DFT results

a shorted capacitor of wurtzite Al0.67Sc0.33N (0001) between Al(111) electrodes, 8 cation planes thick, ordered alloy with zigzag chains of the rarer cation, fcc Al strained to fit the film, abrupt single-domain model, with 1/3 F added for each outermost cation at its top interface / TASK on r2SCAN+rVV10 geometries (remark: not checked against measurements; an electrode reconstructed; such voltages were far off in lab checks, mostly with the wrong sign) / built-in bias from the top-minus-bottom electron barrier difference at zero electric displacement 0.36 V